Calculated properties

compound  system  functional  remark  result
ferroelectric t-PbTiO3(001) (P4mm) between (001)-oriented iridium plates with no voltage across them  16 cation planes thick, TiO2 bottom and PbO top terminations, fcc Ir coherently strained to the film, atomically sharp monodomain model  LDA on r2SCAN+rVV10 geometries  not checked against measurements  excess energy of the P↑ state over the P↓ state -0.41 J m⁻²
ferroelectric t-PbZr0.5Ti0.5O3(001) (P4mm) between (001)-oriented vanadium plates with no voltage across them  16 cation planes thick, ending in (Zr,Ti)O2 below and PbO above, ordered alloy, bcc V strained to fit the film, single domain  spin-polarized r2SCAN+rVV10 on geometries relaxed without spin  not checked against measurements; the electrode is strained by up to 5.3%; an interface reacted; an energy is sensitive to spin  excess energy of the P↑ state over the P↓ state 0.52 J m⁻²
shorted capacitor of polar (Pca21) Hf0.5Zr0.5O2 (001) on Ti-ended TiN(111) and under Nb-ended NbN(111)  8 cation planes thick, ordered alloy, rock-salt TiN and rock-salt NbN strained to fit the film, abrupt single-domain model, polarization counted from cubic fluorite  RPBE on r2SCAN+rVV10 geometries  not checked against measurements; an electrode reconstructed  excess energy of the P↑ state over the P↓ state -0.37 J m⁻²
wurtzite AlN(0001) sandwiched between short-circuited Ru(0001) electrodes  8 cation planes thick, hcp Ru strained to fit the film, abrupt single-domain model, with 1/3 H added for each outermost cation at its top interface  PBEsol on r2SCAN+rVV10 geometries  not checked against measurements  excess energy of the P↑ state over the P↓ state -0.40 J m⁻²
zero-bias junction of w-AlN(0001) with Ti-terminated TiN(111) on both sides  8 cation planes thick, rock-salt TiN strained to fit the film, abrupt single-domain model, with 1/3 N removed for each outermost cation at its top interface  r2SCAN+rVV10  not checked against measurements  excess energy of the P↑ state over the P↓ state 0.12 J m⁻²; top-electrode voltage at which both polarization states are equally stable (to first order) -0.04 V
a shorted capacitor of wurtzite Al0.67Sc0.33N (0001) on Pt(111) and under Hf-ended HfN(111)  8 cation planes thick, ordered alloy with zigzag chains of the rarer cation, fcc Pt and rock-salt HfN strained to fit the film, abrupt single-domain model  PBEsol on r2SCAN+rVV10 geometries  not checked against measurements  excess energy of the P↑ state over the P↓ state 2.07 J m⁻²
polar Pca2_1 Hf0.5Zr0.5O2(111) slab between the (0001) faces of two ruthenium electrodes shorted together  6 cation planes thick, ordered alloy, hcp Ru strained to fit the film, abrupt single-domain model, polarization counted from cubic fluorite, with Mo in place of all the outermost cations and 1 O added for each outermost cation at its top interface  spin-polarized r2SCAN+rVV10 on geometries relaxed without spin  not checked against measurements  excess energy of the P↑ state over the P↓ state -0.82 J m⁻²
polar Pca2_1 Hf0.5Zr0.5O2(001) slab between the (110) faces of two tungsten electrodes shorted together  8 cation planes thick, ordered alloy, bcc W strained to fit the film, abrupt single-domain model, polarization counted from cubic fluorite, with V in place of all the outermost cations and 1/2 O added for each outermost cation at its top interface  LDA on r2SCAN+rVV10 geometries  not checked against measurements; an energy is sensitive to spin  excess energy of the P↑ state over the P↓ state -0.87 J m⁻²